DFT results

I incorporated on the Te sublattice (ITe) in HgCu₂GeSe₂Te₂ (space group C2) (substituted fraction x = 1/8) was studied in r²SCAN+SOC, where its density of electronic states g(E) within roughly 0.4 eV on either side of the Fermi level equals 0.143 states/eV per atom.
A neutral S vacancy (VS) (next to 1 Nb and 2 Sn) in Nb₂HfSnS₈ (space group P2/m) (supercell size: 24 atoms) was studied in optB86b-vdW, where its density of electronic states g(E) within roughly 0.4 eV on either side of the Fermi level equals 0.392 states/eV per atom.
Within BLYP, Cd incorporated on the Zn sublattice (CdZn) in Zn₂La₁₃ (space group P1̄) (substituted fraction x = 1/4) is found to have a density of electronic states g(E) within roughly 0.4 eV on either side of the Fermi level of 1.460 states/eV per atom.
Within vdW-DF2, Ta incorporated on the Hf sublattice (TaHf) in HfY₂CaAs₄ (space group P2/m) (substituted fraction x = 1/4) is found to have a density of electronic states g(E) within roughly 0.4 eV on either side of the Fermi level of 0.190 states/eV per atom.